First-principles data

Crystal & Case & Functional & Remark & Result \\
\hline
bare AlN(10$\bar{1}$0) surface & ordered monolayer of the phosphonic acid C12H27O3P (R-PO(OH)2 → RPO3H* + H*, R = dodecyl, H* on a surface anion) & BEEF-vdW on rev-vdW-DF2 geometries & not checked against measurements; a small difference, which magnifies errors; at one density or more, protons moved, so the layer isn't quite the equation's product; at one density or more, the molecules pull a cation off the surface, and may etch it & ΔE$_{rxn}$ per additional molecule for a coverage change from 3.24 to 4.32 nm⁻² (exothermic if negative) -3.1 eV \\
bare rutile TiO2(110) & ordered monolayer of the thiol C6HF5S (R-SH → RS* + H*, R = pentafluorophenyl, H* on a surface anion) & rev-vdW-DF2 & not checked against measurements; sensitive to the slab's thickness; a small difference, which magnifies errors; at one density or more, not every molecule is bonded to the surface; at one density or more, protons moved, so the layer isn't quite the equation's product & ΔE$_{rxn}$ per additional molecule for a coverage change from 2.61 to 3.49 nm⁻² (exothermic if negative) -0.8 eV \\
clean Pt(111) & ordered monolayer of the carboxylic acid C12H24O3 (R-COOH → RCOO* + ½ H2, R = 11-hydroxyundecyl) & r2SCAN+rVV10 on rev-vdW-DF2 geometries & not checked against measurements; a small difference, which magnifies errors & ΔE$_{rxn}$ per additional molecule for a coverage change from 3.75 to 4.28 nm⁻² (exothermic if negative) -1.9 eV; ΔE$_{rxn}$ per additional molecule for a coverage change from 4.28 to 5.00 nm⁻² (exothermic if negative) -1.1 eV \\
clean rutile SnO$_2$ (110) surface & ordered monolayer of the phosphonic acid C7H9O3P (R-PO(OH)2 → RPO3H* + H*, R = benzyl, H* on a surface anion) & BEEF-vdW on rev-vdW-DF2 geometries & not checked against measurements; sensitive to the slab's thickness; a small difference, which magnifies errors; at one density or more, not every molecule is bonded to the surface; at one density or more, a proton has passed between the heads, so the equation gives their average form & ΔE$_{rxn}$ per additional molecule for a coverage change from 3.11 to 4.66 nm⁻² (exothermic if negative) -0.8 eV \\
bare Nb(110) & ordered monolayer of the phosphonic acid C12H27O3P (R-PO(OH)2 → RPO3H* + ½ H2, R = dodecyl) & optB88-vdW on rev-vdW-DF2 geometries & not checked against measurements; a small difference, which magnifies errors & ΔE$_{rxn}$ per additional molecule for a coverage change from 3.72 to 4.34 nm⁻² (exothermic if negative) -4.1 eV; ΔE$_{rxn}$ per additional molecule for a coverage change from 4.34 to 5.21 nm⁻² (exothermic if negative) -4.4 eV \\